Relaxed structures from a DFT study of Si2H6 adsorbed on Si-terminated Mo3Si(110) precovered with 3.7 PF3 per nm²

They can include metastable forms and reference structures, such as a clean host or a free molecule. Learned potentials proposed many of the starting structures, and made any amorphous part.

A slab (F15H6Mo48P5Si26), relaxed in rev-vdW-DF2 with the first 32 atoms held:
100
Lattice="11.9807 0 0 -3.9936 11.2955 0 0 0 27.5" pbc="T T F"
Si 5.99 0 6
Si 9.984 1.412 6
Si 1.997 2.824 6
Si 5.99 4.236 6
Si -1.997 5.648 6
Si 1.997 7.06 6
Si 5.99 8.472 6
Si -1.997 9.884 6
Mo 0.499 0.706 6.865
Mo 3.494 0.706 6.865
Mo -0.499 3.53 6.865
Mo 8.486 3.53 6.865
Mo 4.493 6.354 6.865
Mo 7.488 6.354 6.865
Mo 0.499 9.178 6.865
Mo 3.494 9.178 6.865
Mo 7.987 0.706 7.729
Mo 5.99 2.118 7.729
Mo 3.994 3.53 7.729
Mo 1.997 4.942 7.729
Mo 0 6.354 7.729
Mo -1.997 7.766 7.729
Mo 7.987 9.178 7.729
Mo 5.99 10.589 7.729
Mo 1.498 2.118 8.594
Mo 10.483 2.118 8.594
Mo 6.489 4.942 8.594
Mo 9.485 4.942 8.594
Mo 2.496 7.766 8.594
Mo 5.491 7.766 8.594
Mo -1.498 10.589 8.594
Mo 1.498 10.589 8.594
Si 0.001 0.005 9.446
Si 4 1.413 9.42
Si 7.997 2.823 9.424
Si -0.004 4.236 9.444
Si 3.996 5.655 9.421
Si 7.99 7.061 9.45
Si -0.008 8.479 9.436
Si 3.996 9.88 9.444
Mo 9.437 0.628 10.327
Mo 6.569 0.775 10.321
Mo 5.469 3.422 10.308
Mo 2.55 3.619 10.299
Mo 1.399 6.304 10.303
Mo -1.454 6.429 10.31
Mo -2.548 9.111 10.317
Mo 6.546 9.257 10.316
Mo 2.011 0.728 11.137
Mo -0.001 2.124 11.142
Mo 5.986 6.357 11.121
Mo 3.981 7.759 11.147
Mo 1.989 9.164 11.137
Mo 0.006 10.613 11.142
Mo 9.973 3.519 11.16
Mo 7.979 4.924 11.161
Mo 3.574 5.058 12.027
Mo 4.422 1.987 12.222
Mo -0.396 7.928 12.242
Mo 7.529 2.247 12.255
Mo 0.428 4.808 12.267
Mo 8.355 7.583 12.252
Mo 4.403 10.458 12.278
Mo 7.614 10.771 12.262
Si 6.034 0.011 12.636
Si 2.068 2.889 12.64
Si 5.898 4.222 12.643
Si -1.914 5.726 12.633
Si 6.049 8.567 12.63
Si -2.056 9.799 12.631
Si 9.895 1.345 12.674
Si 1.948 6.95 12.661
H 4.201 2.087 14.019
H 7.552 2.164 14.088
Si 5.88 2.132 14.402
P 7.917 6.979 14.548
P 0.281 4.48 14.623
P -0.153 8.398 14.585
P 4.345 10.215 14.649
P -3.871 11.275 14.56
F 1.138 1.179 14.801
F 6.503 6.308 14.827
F 0.152 9.902 14.988
F -0.613 3.256 15.077
H 5.96 0.83 15.155
F 3.138 9.376 15.228
F 8.767 5.849 15.277
F 1.549 4.182 15.523
F 0.999 7.762 15.466
F 5.478 9.442 15.452
F 8.249 0.144 15.642
F 11.002 0.474 15.586
F -0.381 5.528 15.603
F -1.327 8.148 15.61
F -3.144 10.285 15.55
H 4.538 4.752 15.776
F 7.862 7.973 15.762
Si 5.446 3.642 16.18
H 6.72 4.17 16.748
H 4.764 2.79 17.203

A slab (F15H6Mo48P5Si26), relaxed in rev-vdW-DF2 with the first 32 atoms held:
100
Lattice="11.9807 0 0 -3.9936 11.2955 0 0 0 27.5" pbc="T T F"
Si 5.99 0 6
Si 9.984 1.412 6
Si 1.997 2.824 6
Si 5.99 4.236 6
Si -1.997 5.648 6
Si 1.997 7.06 6
Si 5.99 8.472 6
Si -1.997 9.884 6
Mo 0.499 0.706 6.865
Mo 3.494 0.706 6.865
Mo -0.499 3.53 6.865
Mo 8.486 3.53 6.865
Mo 4.493 6.354 6.865
Mo 7.488 6.354 6.865
Mo 0.499 9.178 6.865
Mo 3.494 9.178 6.865
Mo 7.987 0.706 7.729
Mo 5.99 2.118 7.729
Mo 3.994 3.53 7.729
Mo 1.997 4.942 7.729
Mo 0 6.354 7.729
Mo -1.997 7.766 7.729
Mo 7.987 9.178 7.729
Mo 5.99 10.589 7.729
Mo 1.498 2.118 8.594
Mo 10.483 2.118 8.594
Mo 6.489 4.942 8.594
Mo 9.485 4.942 8.594
Mo 2.496 7.766 8.594
Mo 5.491 7.766 8.594
Mo -1.498 10.589 8.594
Mo 1.498 10.589 8.594
Si 3.993 1.419 9.42
Si 7.994 2.829 9.421
Si -0.004 4.237 9.445
Si 3.989 5.657 9.424
Si 7.987 7.063 9.45
Si 0.004 8.474 9.446
Si 3.995 9.879 9.444
Si -3.984 11.29 9.436
Mo 9.471 0.596 10.303
Mo 6.556 0.787 10.299
Mo 5.396 3.473 10.308
Mo 2.535 3.628 10.321
Mo 1.44 6.283 10.327
Mo -1.442 6.433 10.316
Mo -2.542 9.106 10.318
Mo 6.545 9.243 10.31
Mo 2.016 0.719 11.142
Mo -0.01 2.106 11.137
Mo 9.981 3.516 11.148
Mo 7.992 4.939 11.121
Mo 2.003 9.179 11.143
Mo 0.015 10.61 11.136
Mo 5.976 6.34 11.161
Mo 3.986 7.751 11.161
Mo 7.572 2.232 12.026
Mo 4.392 2.007 12.222
Mo 7.606 10.741 12.242
Mo 0.405 4.813 12.279
Mo 3.602 5.023 12.255
Mo 8.358 7.581 12.253
Mo -0.371 7.945 12.262
Mo 4.389 10.478 12.267
Si 6.027 0.089 12.64
Si 1.992 2.868 12.637
Si 6.008 4.144 12.642
Si -1.926 5.734 12.63
Si 6.036 8.577 12.633
Si -2.057 9.799 12.631
Si 9.897 1.329 12.661
Si 1.962 6.954 12.674
H 4.56 1.83 14.019
H 3.518 5.016 14.089
Si 4.044 3.429 14.402
P 7.93 6.967 14.548
P 0.194 4.679 14.65
P -0.061 8.581 14.56
P 4.128 10.236 14.623
P 7.969 11.126 14.585
F 7.764 5.41 14.827
F 0.724 9.941 14.801
F 1.299 0.617 14.989
F 3.269 8.989 15.08
H 2.788 3.07 15.154
F -0.198 3.263 15.229
F 6.582 7.394 15.277
F 7.421 0.041 15.52
F 10.98 0.707 15.466
F -0.91 5.493 15.452
F 1.379 5.001 15.643
F 0.776 7.71 15.585
F -1.239 8.93 15.551
F 8.123 9.936 15.61
F 5.336 9.96 15.604
H 6.963 3.028 15.773
F 8.884 7.243 15.765
Si 5.612 3.509 16.18
H 5.684 4.88 16.762
H 5.037 2.571 17.192

A slab (F15H6Mo48P5Si26), relaxed in rev-vdW-DF2 with the first 32 atoms held:
100
Lattice="11.9807 0 0 -3.9936 11.2955 0 0 0 27.5" pbc="T T F"
Si 5.99 0 6
Si 9.984 1.412 6
Si 1.997 2.824 6
Si 5.99 4.236 6
Si -1.997 5.648 6
Si 1.997 7.06 6
Si 5.99 8.472 6
Si -1.997 9.884 6
Mo 0.499 0.706 6.865
Mo 3.494 0.706 6.865
Mo -0.499 3.53 6.865
Mo 8.486 3.53 6.865
Mo 4.493 6.354 6.865
Mo 7.488 6.354 6.865
Mo 0.499 9.178 6.865
Mo 3.494 9.178 6.865
Mo 7.987 0.706 7.729
Mo 5.99 2.118 7.729
Mo 3.994 3.53 7.729
Mo 1.997 4.942 7.729
Mo 0 6.354 7.729
Mo -1.997 7.766 7.729
Mo 7.987 9.178 7.729
Mo 5.99 10.589 7.729
Mo 1.498 2.118 8.594
Mo 10.483 2.118 8.594
Mo 6.489 4.942 8.594
Mo 9.485 4.942 8.594
Mo 2.496 7.766 8.594
Mo 5.491 7.766 8.594
Mo -1.498 10.589 8.594
Mo 1.498 10.589 8.594
Si 3.997 1.416 9.432
Si 7.997 2.828 9.429
Si 0.001 4.229 9.444
Si 3.995 5.659 9.427
Si 7.984 7.055 9.43
Si -0.005 8.476 9.437
Si 3.987 9.883 9.445
Si -3.988 11.293 9.436
Mo 9.46 0.605 10.311
Mo 6.552 0.781 10.321
Mo 5.433 3.446 10.309
Mo 2.546 3.613 10.32
Mo 1.411 6.298 10.309
Mo -1.412 6.407 10.313
Mo -2.554 9.095 10.316
Mo 6.511 9.276 10.311
Mo 2.006 0.716 11.141
Mo -0.002 2.104 11.15
Mo 7.995 4.943 11.141
Mo 5.99 6.36 11.141
Mo 0.005 10.603 11.141
Mo 9.991 3.517 11.159
Mo 3.979 7.768 11.159
Mo 1.984 9.173 11.152
Mo 7.575 2.233 12.035
Mo 3.577 5.064 12.027
Mo 8.401 7.642 12.029
Mo 4.432 2.036 12.298
Mo 0.419 4.793 12.251
Mo -0.422 7.901 12.263
Mo 4.377 10.46 12.257
Mo 7.585 10.705 12.264
Si -2.034 9.835 12.639
Si 6.008 0.073 12.667
Si 9.905 1.319 12.671
Si 2.057 2.864 12.665
Si 5.951 4.176 12.655
Si -1.946 5.744 12.664
Si 1.935 6.953 12.67
Si 6.068 8.55 12.658
P 0.298 4.428 14.607
P -0.372 8.236 14.634
P 4.081 10.181 14.618
P 7.858 10.85 14.636
P 4.535 2.215 14.657
F -0.139 2.982 15.082
F 2.826 9.336 15.084
F -0.049 9.697 15.148
F 1.117 0.368 15.167
F 5.912 2.021 15.41
H 8.386 3.328 15.44
F 4.105 3.543 15.397
F 3.691 1.21 15.53
F -0.744 5.212 15.511
F -1.639 7.963 15.53
F 5.132 9.385 15.502
F 8.04 9.562 15.524
F 7.891 0.109 15.593
F 10.778 0.274 15.553
F 1.542 4.609 15.557
F 0.685 7.498 15.555
Si 8.579 3.814 16.846
H 8.586 5.309 16.816
H 9.912 3.337 17.321
H 5.581 3.609 17.956
H 6.833 1.55 18.272
Si 6.915 3.04 18.305
H 7.262 3.468 19.693

A slab (F15H6Mo48P5Si26), relaxed in rev-vdW-DF2 with the first 32 atoms held:
100
Lattice="11.9807 0 0 -3.9936 11.2955 0 0 0 27.5" pbc="T T F"
Si 5.99 0 6
Si 9.984 1.412 6
Si 1.997 2.824 6
Si 5.99 4.236 6
Si -1.997 5.648 6
Si 1.997 7.06 6
Si 5.99 8.472 6
Si -1.997 9.884 6
Mo 0.499 0.706 6.865
Mo 3.494 0.706 6.865
Mo -0.499 3.53 6.865
Mo 8.486 3.53 6.865
Mo 4.493 6.354 6.865
Mo 7.488 6.354 6.865
Mo 0.499 9.178 6.865
Mo 3.494 9.178 6.865
Mo 7.987 0.706 7.729
Mo 5.99 2.118 7.729
Mo 3.994 3.53 7.729
Mo 1.997 4.942 7.729
Mo 0 6.354 7.729
Mo -1.997 7.766 7.729
Mo 7.987 9.178 7.729
Mo 5.99 10.589 7.729
Mo 1.498 2.118 8.594
Mo 10.483 2.118 8.594
Mo 6.489 4.942 8.594
Mo 9.485 4.942 8.594
Mo 2.496 7.766 8.594
Mo 5.491 7.766 8.594
Mo -1.498 10.589 8.594
Mo 1.498 10.589 8.594
Si 3.996 1.416 9.435
Si 7.998 2.828 9.429
Si 0.001 4.228 9.446
Si 3.994 5.659 9.429
Si 7.984 7.056 9.432
Si -0.003 8.477 9.439
Si 3.986 9.882 9.447
Si -3.988 11.294 9.439
Mo 9.462 0.604 10.31
Mo 6.55 0.78 10.322
Mo 5.432 3.446 10.309
Mo 2.546 3.612 10.322
Mo 1.409 6.298 10.31
Mo -1.411 6.407 10.311
Mo -2.552 9.098 10.316
Mo 6.511 9.277 10.31
Mo 2.009 0.718 11.144
Mo 7.995 4.943 11.142
Mo 5.99 6.361 11.141
Mo 0.007 10.605 11.144
Mo -0.001 2.103 11.154
Mo 9.991 3.517 11.161
Mo 3.979 7.768 11.161
Mo 1.983 9.172 11.154
Mo 7.576 2.232 12.031
Mo 3.574 5.062 12.031
Mo 8.402 7.645 12.028
Mo 4.438 2.041 12.311
Mo 0.415 4.789 12.257
Mo -0.422 7.9 12.263
Mo 4.377 10.457 12.258
Mo 7.59 10.706 12.262
Si -2.032 9.834 12.642
Si 6.01 0.075 12.673
Si 9.903 1.314 12.673
Si 2.061 2.867 12.673
Si 5.95 4.179 12.652
Si -1.946 5.749 12.661
Si 1.933 6.951 12.673
Si 6.07 8.552 12.659
P 0.24 4.417 14.616
P -0.369 8.218 14.635
P 4.076 10.157 14.616
P 7.865 10.86 14.635
P 4.574 2.248 14.674
F -0.171 2.959 15.076
F 2.851 9.261 15.063
F 1.13 0.372 15.163
F -0.015 9.667 15.159
F 5.969 2.178 15.413
F 4.044 3.545 15.407
F -0.837 5.164 15.511
F -1.645 7.967 15.525
F 5.148 9.402 15.509
F 8.043 9.571 15.523
F 7.827 0.074 15.592
F 10.791 0.287 15.557
F 3.817 1.187 15.562
F 1.465 4.619 15.586
F 0.663 7.448 15.558
H 3.54 6.512 16.966
H 2.141 3.381 18.336
Si 3.24 6.375 18.425
H 4.533 3.478 18.715
H 1.912 7.004 18.693
Si 3.226 4.116 19.054
H 4.283 7.118 19.193
H 2.999 3.987 20.524

A slab (F15H6Mo48P5Si26), relaxed in rev-vdW-DF2 with the first 32 atoms held:
100
Lattice="11.9807 0 0 -3.9936 11.2955 0 0 0 27.5" pbc="T T F"
Si 5.99 0 6
Si 9.984 1.412 6
Si 1.997 2.824 6
Si 5.99 4.236 6
Si -1.997 5.648 6
Si 1.997 7.06 6
Si 5.99 8.472 6
Si -1.997 9.884 6
Mo 0.499 0.706 6.865
Mo 3.494 0.706 6.865
Mo -0.499 3.53 6.865
Mo 8.486 3.53 6.865
Mo 4.493 6.354 6.865
Mo 7.488 6.354 6.865
Mo 0.499 9.178 6.865
Mo 3.494 9.178 6.865
Mo 7.987 0.706 7.729
Mo 5.99 2.118 7.729
Mo 3.994 3.53 7.729
Mo 1.997 4.942 7.729
Mo 0 6.354 7.729
Mo -1.997 7.766 7.729
Mo 7.987 9.178 7.729
Mo 5.99 10.589 7.729
Mo 1.498 2.118 8.594
Mo 10.483 2.118 8.594
Mo 6.489 4.942 8.594
Mo 9.485 4.942 8.594
Mo 2.496 7.766 8.594
Mo 5.491 7.766 8.594
Mo -1.498 10.589 8.594
Mo 1.498 10.589 8.594
Si 0 0.011 9.429
Si 3.991 1.408 9.431
Si 7.983 2.829 9.438
Si -0.008 4.235 9.447
Si 3.999 5.646 9.438
Si 7.99 7.064 9.434
Si 0.01 8.475 9.428
Si 3.995 9.876 9.446
Mo 9.397 0.65 10.311
Mo 6.575 0.758 10.311
Mo 5.435 3.451 10.315
Mo 2.517 3.628 10.311
Mo 1.474 6.252 10.312
Mo -1.437 6.428 10.322
Mo -2.556 9.094 10.309
Mo 6.539 9.259 10.322
Mo 1.996 0.713 11.141
Mo 7.995 4.958 11.143
Mo 6.003 6.366 11.143
Mo 0.008 10.591 11.141
Mo -0.015 2.12 11.161
Mo 9.971 3.524 11.153
Mo 3.993 7.751 11.153
Mo 2.004 9.164 11.162
Mo 4.408 1.996 12.027
Mo -0.411 7.88 12.031
Mo 7.566 10.711 12.031
Mo 7.563 2.253 12.261
Mo 0.384 4.811 12.26
Mo 3.596 5.058 12.262
Mo 8.431 7.687 12.308
Mo 4.41 10.437 12.258
Si 5.956 4.188 12.641
Si -2.037 9.827 12.65
Si 6.04 0.1 12.662
Si 9.92 1.305 12.675
Si 2.075 2.903 12.661
Si -1.978 5.722 12.673
Si 1.917 6.963 12.676
Si 6.054 8.514 12.673
P 7.616 2.576 14.63
P 0.083 4.512 14.621
P 3.875 5.214 14.634
P 4.234 10.066 14.619
P 8.573 7.888 14.671
F -1.142 3.614 15.069
F 3.806 8.611 15.073
F 7.971 4.024 15.154
F 5.124 6.028 15.16
F -2.011 7.822 15.407
F 8.038 9.18 15.409
F 8.651 1.805 15.549
F 6.343 2.326 15.524
F 1.154 3.756 15.516
F 4.06 3.928 15.526
F 3.162 10.823 15.511
F -0.161 5.723 15.596
F 2.802 5.933 15.553
F 7.822 6.82 15.557
F 5.458 10.252 15.593
H 11.48 0.995 17.093
H 9.397 1.167 18.324
Si 10.882 1.079 18.461
H -0.547 4.195 18.802
H 7.224 11.124 19.204
Si -0.269 2.957 19.592
H 1.207 2.84 19.783
H -0.914 3.092 20.931

A slab (F15Mo48P5Si24), relaxed in rev-vdW-DF2 with the first 32 atoms held:
92
Lattice="11.9807 0 0 -3.9936 11.2955 0 0 0 27.5" pbc="T T F"
Si 5.99 0 6
Si 9.984 1.412 6
Si 1.997 2.824 6
Si 5.99 4.236 6
Si -1.997 5.648 6
Si 1.997 7.06 6
Si 5.99 8.472 6
Si -1.997 9.884 6
Mo 0.499 0.706 6.865
Mo 3.494 0.706 6.865
Mo -0.499 3.53 6.865
Mo 8.486 3.53 6.865
Mo 4.493 6.354 6.865
Mo 7.488 6.354 6.865
Mo 0.499 9.178 6.865
Mo 3.494 9.178 6.865
Mo 7.987 0.706 7.729
Mo 5.99 2.118 7.729
Mo 3.994 3.53 7.729
Mo 1.997 4.942 7.729
Mo 0 6.354 7.729
Mo -1.997 7.766 7.729
Mo 7.987 9.178 7.729
Mo 5.99 10.589 7.729
Mo 1.498 2.118 8.594
Mo 10.483 2.118 8.594
Mo 6.489 4.942 8.594
Mo 9.485 4.942 8.594
Mo 2.496 7.766 8.594
Mo 5.491 7.766 8.594
Mo -1.498 10.589 8.594
Mo 1.498 10.589 8.594
Si 0.013 0.001 9.448
Si 3.988 1.406 9.422
Si 8.003 2.826 9.422
Si -0.01 4.24 9.445
Si 3.99 5.66 9.424
Si -0.006 8.481 9.449
Si 4.002 9.878 9.443
Si 7.985 7.058 9.46
Mo 9.472 0.599 10.309
Mo 6.585 0.773 10.3
Mo 5.422 3.434 10.297
Mo 2.524 3.64 10.309
Mo 1.397 6.305 10.31
Mo -1.462 6.433 10.325
Mo -2.546 9.106 10.323
Mo 6.551 9.242 10.314
Mo 2.019 0.736 11.148
Mo 7.972 4.915 11.141
Mo 2.002 9.187 11.139
Mo 0.02 10.624 11.143
Mo 0.006 2.124 11.152
Mo 9.98 3.515 11.16
Mo 5.977 6.329 11.153
Mo 3.983 7.755 11.152
Mo 4.457 2.067 12.118
Mo 7.549 2.208 12.062
Mo 3.561 5.033 12.063
Mo 7.61 10.742 12.248
Mo 0.416 4.819 12.263
Mo 8.356 7.57 12.261
Mo -0.384 7.946 12.252
Mo 4.4 10.462 12.259
Si 6.034 0.095 12.649
Si 6.041 8.567 12.637
Si -2.054 9.804 12.634
Si 9.902 1.328 12.662
Si 2.068 2.89 12.668
Si 5.931 4.152 12.666
Si -1.921 5.726 12.655
Si 1.952 6.96 12.656
P 0.388 4.581 14.634
P 7.929 6.936 14.558
P -0.038 8.543 14.562
P 4.142 10.254 14.62
P 8.002 11.116 14.591
F 7.519 5.419 14.801
F 0.671 9.942 14.808
F 1.326 0.624 14.976
F 3.259 9.032 15.093
F -0.109 3.19 15.194
F 6.719 7.549 15.38
F 7.466 0.087 15.503
F 11.013 0.674 15.49
F 1.697 4.719 15.506
F 0.887 7.703 15.534
F -0.554 5.463 15.551
F -1.205 8.79 15.592
F 8.198 9.922 15.605
F 5.35 9.965 15.595
F 8.993 7 15.714
